We ran r2SCAN+D3(BJ)-ATM on ordered Zr₀.₂₅Ti₀.₇₅O₂ in Cm (remark: doubtful) and found that its electron effective mass is 2.20 m_e. We ran GGA-PBE on AlGa₂InO₆ in Cm ((010) biaxial strain, ε = +2%) and found that its electron effective mass is 0.24 m_e. We ran GGA-PBEsol on an atomically thin sheet of MoW₂S₄Se₂ (biaxial in-plane strain ε = +1%) and found that its electron effective mass is 0.38 m_e. We ran optB88-vdW on Ba3Zr2O7 in I4/mmm (+4.5% shear strain between [110] and [001]) and found that its electron effective mass is 0.53 m_e.